DFT results

Within ωB97M-V//ωB97X-D3(BJ), the gas-phase dissociation GaBr3(CO)⁻ → GaBr3⁻ + CO (remark: not checked against measurements) is found to have a dissociation energy (T = 0 K) of 0.09 eV.
the gas-phase dissociation SiH3(OMe)⁺ → SiH2(OMe)⁺ + H was studied in ωB97M-V//ωB97X-D3(BJ) (remark: not checked against measurements), where its dissociation energy (T = 0 K) equals 0.75 eV.
the breakup of free SnCl(NH2)2⁺ into the NH2⁺ fragment ion and its neutral partner SnCl(NH2) was studied in ωB97M-V//ωB97X-D3(BJ) (remark: not checked against measurements), where its dissociation energy (T = 0 K) equals 5.02 eV.
Within ωB97M-V//ωB97X-D3(BJ), the gas-phase dissociation SiMe2(NEt2)⁻ → SiMe2⁻ + NEt2 (remark: not checked against measurements) is found to have a dissociation energy (T = 0 K) of 3.35 eV.
NH2 neutral loss (GaCl(NH2)2⁻ → GaCl(NH2)⁻, gas phase) was studied in ωB97M-V//ωB97X-D3(BJ) (remark: not checked against measurements), where its dissociation energy (T = 0 K) equals 1.83 eV.
the gas-phase dissociation Ru(C6H6)(chd)⁺ → Ru(chd) + C6H6⁺ (chd: 1,3-cyclohexadiene) was studied in ωB97M-V//ωB97X-D3(BJ) (remark: not checked against measurements), where its dissociation energy (T = 0 K) equals 5.95 eV.
the unimolecular decomposition CClBr2I⁻ → I⁻ + CClBr2 in vacuum was studied in ωB97M-V//ωB97X-D3(BJ) (remark: not checked against measurements), where its dissociation energy (T = 0 K) equals 0.45 eV.
the gas-phase reaction SeBr(NH2)⁻ (weakly bound complex) → Se(NH2)⁻ + Br was studied in ωB97M-V//ωB97X-D3(BJ) (remark: not checked against measurements), where its dissociation energy (T = 0 K) equals 2.55 eV.
Within ωB97M-V//ωB97X-D3(BJ), the breakup of the free negative ion Nb(O)H3⁻ into Nb(O)H2⁻ and H fragments (remark: not checked against measurements) is found to have a dissociation energy (T = 0 K) of 2.99 eV.
the gas-phase dissociation GaHMe2⁻ → GaMe2 + H⁻ was studied in ωB97M-V//ωB97X-D3(BJ) (remark: not checked against measurements; the ion is at best metastable), where its dissociation energy (T = 0 K) equals 2.55 eV.
the gas-phase dissociation InMe(SiH3)⁻ → In(SiH3)⁻ + CH3 was studied in ωB97M-V//ωB97X-D3(BJ) (remark: not checked against measurements), where its dissociation energy (T = 0 K) equals 2.20 eV.
Within ωB97M-V//ωB97X-D3(BJ), the gas-phase dissociation InMe2I⁺ → InMeI + CH3⁺ (remark: not checked against measurements) is found to have a dissociation energy (T = 0 K) of 3.95 eV.
Within ωB97M-V//ωB97X-D3(BJ), the gas-phase dissociation MoPhCl5⁻ → MoCl5⁻ + Ph (remark: not checked against measurements; far from the other functionals) is found to have a dissociation energy (T = 0 K) of 0.85 eV.
the gas-phase dissociation Hf(MeCp)⁻ → Hf + MeCp⁻ was studied in ωB97M-V//ωB97X-D3(BJ) (remark: not checked against measurements; a ground state's spin is unsure; an atom's spin-orbit lowering may be too small; more diffuse functions might bind the anion more), where its dissociation energy (T = 0 K) equals 2.75 eV.
Within ωB97M-V//ωB97X-D3(BJ), the gas-phase dissociation AsH(tBu)⁺ (rearranged) → As(tBu) + H⁺ (remark: not checked against measurements) is found to have a dissociation energy (T = 0 K) of 8.75 eV.
the unimolecular decomposition SiHBr2I⁻ → H⁻ + SiBr2I in vacuum was studied in ωB97M-V//ωB97X-D3(BJ) (remark: not checked against measurements), where its dissociation energy (T = 0 K) equals 4.08 eV.
Within ωB97M-V//ωB97X-D3(BJ), the gas-phase dissociation Rh(acac)⁺ → Rh + acac⁺ (rearranged) (acac: acetylacetonato) (remark: not checked against measurements; a ground state's spin is unsure; an atom's spin-orbit lowering may be too small) is found to have a dissociation energy (T = 0 K) of 4.76 eV.
the gas-phase dissociation ZnEt2(py)⁺ → ZnEt(py)⁺ + C2H5 (py: pyridine) was studied in ωB97M-V//ωB97X-D3(BJ) (remark: not checked against measurements), where its dissociation energy (T = 0 K) equals 0.52 eV.
Within ωB97M-V//ωB97X-D3(BJ), the gas-phase dissociation Pt(CO)3(PH3)⁻ (in loosely held pieces) → Pt(CO)3⁻ + PH3 (remark: not checked against measurements) is found to have a dissociation energy (T = 0 K) of 0.17 eV.
Within ωB97M-V//ωB97X-D3(BJ), the ReF4⁺ + F dissociation pathway of isolated ReF5⁺ (remark: not checked against measurements) is found to have a dissociation energy (T = 0 K) of 3.43 eV.
Within ωB97M-V//ωB97X-D3(BJ), CO neutral loss (RuH(CO)3⁻ → RuH(CO)2⁻, gas phase) (remark: not checked against measurements; unsure, as CCSD(T) disagrees) is found to have a dissociation energy (T = 0 K) of 1.92 eV.
the gas-phase dissociation AsH(iPr)⁺ (rearranged) → As(iPr)⁺ + H was studied in ωB97M-V//ωB97X-D3(BJ) (remark: not checked against measurements), where its dissociation energy (T = 0 K) equals 3.03 eV.
Within ωB97M-V//ωB97X-D3(BJ), the gas-phase dissociation InHMeCl⁻ → InHCl + CH3⁻ (remark: not checked against measurements) is found to have a dissociation energy (T = 0 K) of 3.60 eV.
Within ωB97M-V//ωB97X-D3(BJ), the gas-phase dissociation WCpH⁺ → WCp⁺ + H (remark: not checked against measurements; a ground state's spin is unsure) is found to have a dissociation energy (T = 0 K) of 3.51 eV.
Within ωB97M-V//ωB97X-D3(BJ), CO neutral loss (NbCl5(CO)⁻ → NbCl5⁻, gas phase) (remark: not checked against measurements; far from the other functionals) is found to have a dissociation energy (T = 0 K) of 0.35 eV.
the breakup of the free negative ion RuOBr⁻ into RuO⁻ and Br fragments was studied in ωB97M-V//ωB97X-D3(BJ) (remark: not checked against measurements), where its dissociation energy (T = 0 K) equals 4.31 eV.
the gas-phase dissociation PtBr⁻ → Pt + Br⁻ was studied in ωB97M-V//ωB97X-D3(BJ) (remark: not checked against measurements; unsure, as CCSD(T) disagrees; includes a large, rough spin-orbit shift; a ground state's spin is unsure), where its dissociation energy (T = 0 K) equals 1.70 eV.
Within ωB97M-V//ωB97X-D3(BJ), the gas-phase dissociation GaH(OH)⁺ → GaH⁺ + OH (remark: not checked against measurements) is found to have a dissociation energy (T = 0 K) of 4.05 eV.
the gas-phase dissociation SnCl2(OH2)⁺ → SnCl(OH2) + Cl⁺ was studied in ωB97M-V//ωB97X-D3(BJ) (remark: not checked against measurements), where its dissociation energy (T = 0 K) equals 8.03 eV.
Within ωB97M-V//ωB97X-D3(BJ), the gas-phase dissociation Si(allyl)H3⁺ → Si(allyl)H2⁺ + H (remark: not checked against measurements) is found to have a dissociation energy (T = 0 K) of 1.51 eV.
the gas-phase dissociation Ir(EtCp)(C2H4)2⁻ → Ir(C2H4)2 + EtCp⁻ was studied in ωB97M-V//ωB97X-D3(BJ) (remark: not checked against measurements; the ion is at best metastable), where its dissociation energy (T = 0 K) equals 1.52 eV.
the cleavage of an isolated S(OH)⁻ ion into S⁻ and neutral OH was studied in ωB97M-V//ωB97X-D3(BJ) (remark: not checked against measurements), where its dissociation energy (T = 0 K) equals 2.82 eV.